Simulation summary

formula	case	theory	remark	¹⁷O quadrupole coupling constant (C_Q) [MHz]
glassy InGaZnO₄	O atom (bonded to 2 In and 1 Ga at 1.82 to 2.19 Å), defect-free, melt-quenched sample 8	r²SCAN with semicore states	such values missed their lab check; a learned potential made the glass	4.86